TaN(001)–amorphous HfO₂–TaN(001) junction with O added at an areal density of 4.8 nm⁻², Ta atom (bonded to 5 N at 2.17 to 2.27 Å and 1 Ta at 2.85 Å; 2.1 Å from the defect's centre; 4.5 Å into the electrode from the electrode's outer plane) at an N vacancy (4.4 Å into the electrode from the electrode's outer plane) in a stack by PBEsol ΔSCF on r²SCAN geometries (remark: atoms' shifts narrowly missed their lab check; one small model of the interface; the stack has a lower, rebuilt form) → change in the same atom's Ta 4f binding energy on introducing the defect -0.57 eV, ΔEB^initial(Ta 4f) vs. the same atom without the defect -0.70 eV, final-state relaxation contribution to the Ta 4f BE shift vs. the same atom with no defect 0.13 eV
rutile tin dioxide (space group P4₂/mnm), Ta_Sn–Ga_Sn complex, charge 0, atom: Ta with 6 O at 1.93 to 2.06 Å, part of the defect by r²SCAN ΔSCF (remark: such values missed their lab check, which had only other elements; the frozen core may make Ta's shifts 10 to 20% too large) → Ta 4f XPS chemical shift vs. Ta on the Sn site (q = +1) -0.55 eV, initial-state contribution to the Ta 4f core-level shift relative to substitutional Ta on the Sn site in charge state +1 -0.58 eV, final-state contribution to the Ta 4f core-level shift relative to Ta on the Sn site in charge state +1 0.03 eV
monoclinic hafnium oxide, Taᵢ center, charge +1, atom: Ta with 7 O at 2.08 to 2.40 Å and 3 Hf at 2.57 to 2.83 Å, part of the defect by r²SCAN ΔSCF (remark: such values missed their lab check, which had only other elements; the frozen core may make Ta's shifts 10 to 20% too large) → Ta 4f XPS chemical shift vs. Ta on the Hf site (q = +1) -4.33 eV, initial-state contribution to the Ta 4f core-level shift relative to substitutional Ta on the Hf site in charge state +1 -3.70 eV, final-state contribution to the Ta 4f core-level shift relative to Ta on the Hf site in charge state +1 -0.63 eV
corundum (alumina), Taᵢ center, charge +3, atom: Ta with 6 O at 1.90 to 2.31 Å, part of the defect by r²SCAN ΔSCF (remark: such values missed their lab check, which had only other elements; the frozen core may make Ta's shifts 10 to 20% too large) → Ta 4f XPS chemical shift vs. Ta on the Al site (q = +2) -2.42 eV, initial-state contribution to the Ta 4f core-level shift relative to substitutional Ta on the Al site in charge state +2 -2.46 eV, final-state contribution to the Ta 4f core-level shift relative to Ta on the Al site in charge state +2 0.04 eV
TiN(001)–amorphous Ta₂O₅–TiN(001) junction with O added at an areal density of 5.2 nm⁻², Ta atom (bonded to 6 O at 1.90 to 2.15 Å and 1 N at 2.81 Å; 2.7 Å into the amorphous Ta2O5 from the electrode's outer plane) in a stack by r²SCAN ΔSCF (remark: atoms' shifts narrowly missed their lab check; one small model of the interface; the shift's zero is unsure by a few tenths of an eV) → EB − ⟨EB⟩ for Ta 4f (average taken in amorphous Ta₂O₅, 3–5.5 Å from the metal) -0.18 eV
4H-silicon carbide, Taᵢ center, 4H polytype, charge +1, atom: Ta with 6 C at 2.12 to 2.47 Å and 6 Si at 2.26 to 2.65 Å, part of the defect by r²SCAN ΔSCF (remark: such values missed their lab check, which had only other elements; the frozen core may make Ta's shifts 10 to 20% too large) → Ta 4f XPS chemical shift vs. Ta on the Si site (q = +1) -2.63 eV, initial-state contribution to the Ta 4f core-level shift relative to substitutional Ta on the Si site in charge state +1 -2.50 eV, final-state contribution to the Ta 4f core-level shift relative to Ta on the Si site in charge state +1 -0.13 eV